Calculated properties

| Formula | Symmetry | Theory | Remark | Energy of formation [eV per atom] |
|---|---|---|---|---|
| intermetallic Ti₂VBi | No. 123 | LDA | - | -0.10 |
| intermetallic RuIr₃ | No. 47 | rSCAN | doubtful: it includes the strain energy of another functional's geometry | -0.03 |
| TaSi₃Ge₄ | No. 160 | HSE06 | - | 0.35 |
| rubidium platinum sulfide Rb₂PtS₂ | No. 71 | MACE-MPA-0+D3(BJ) (machine-learned potential) | - | -1.01 |
| intermetallic YHfIr₂Al | No. 119 | r2SCAN+rVV10 | - | -0.91 |
| barium beryllium antimonide BaBe₂Sb₂ | No. 139 | PBEsol | - | -0.34 |
| YNaSTe | No. 160 | HSE06 | - | -1.72 |
| lanthanum gold silicide LaAuSi | No. 194 | TM | - | -0.85 |
| intermetallic Fe₃NiCo₂ | No. 65 | PET-OMat-S (machine-learned potential) | - | -0.01 |
| Mg2Zn3STe4 | R3m | r2SCAN+rVV10+SOC | - | -0.74 |
| In2SeS | R3m | r2SCAN+D3(BJ) | - | -0.70 |
| GaAlNSb | No. 115 | LAK | doubtful: it includes the strain energy of another functional's geometry | -0.10 |